1. Zn3Ni4Sc3Ca2Li2Sb7 [I-4m2]: HSE magnetization M 0.00 Bohr magnetons per atom
2. ZrHf2N2 [R3m]: r²SCAN bulk modulus 213 GPa
3. Pd2BaRa7Te2 [P3m1]: r2SCAN+rVV10 volumetric mass density 5.78 g/cc, E_compound − E_competing phases 58 meV atom⁻¹, cohesive energy 3.13 eV per atom, density of states at the Fermi level 0.46 per eV per atom
4. GaIn2NaSe3 [Pnnm]: r2SCAN with independent particles and HSE06's gap, at long wavelengths long-wavelength birefringence in the independent-particle approximation 0.145, n(0) (IPA) 3.01
5. Pd3NiO8 [C2/m], temperature: 300: Boltzmann equation in PET-MAD, on a structure that the potential relaxed and DFT didn't mean phonon thermal conductivity κ_ph at 300 K from the Peierls-Boltzmann equation with a learned interatomic potential 27.74 W m-1 K-1, BTE-calculated κ_latt in the direction of easiest heat flow at 300 K (ML interatomic potential) 35.29 W m-1 K-1, MLIP-BTE phonon thermal conductivity at 300 K, minimised over all directions 21.93 W m-1 K-1, lattice thermal conductivity anisotropy ratio κ_max/κ_min at 300 K (BTE, machine-learned potential) 1.61, MLIP-BTE average κ_lat at 300 K with no isotope scattering 28.68 W m-1 K-1, average phonon broadening relative to mode frequency at 300 K from the BTE with a machine-learning force field 0.70 %
6. GeAs [R3m]: r²SCAN enthalpy of formation -0.04 eV per atom
7. TeSeO4 [Pbam]: r2SCAN+rVV10 theoretical lowest direct bandgap 3.57 eV, theoretical band gap with SOC 3.52 eV
8. Ba3Si6O6(CN2)3N4 [P3]: PBE0 (remark: without LO-TO splitting) highest Γ-point phonon frequency 2274 1/cm